First-principles data

Q: What does rev-vdW-DF2 give for CH2CH2I on Rh(111) in the presence of preadsorbed acac (1.9 ligands/nm²) (1.57 nm² cell, acac: acetylacetonate) (remark: an adsorbed state may be short-lived)?
A: The shortest bond from adsorbate C to surface Rh is 2.12 Å, the shortest bond from adsorbate I to surface Rh is 2.68 Å, the C-H bond length within the adsorbate is 1.10 Å, the C-C bond length within the adsorbate is 1.47 Å and the C-I bond length within the adsorbate is 2.34 Å.